## Nb2CN [Imm2], B substituting for C, 12.5% B
LAK results
N(E) within ~0.4 eV of E_F: 0.527 states/eV per atom

## TaNb4N5 [P-6m2], Bi substituting for Nb (site 1 of 2), 25% Bi
DFT-PBE results
N(E) within ~0.4 eV of E_F: 0.315 states/eV per atom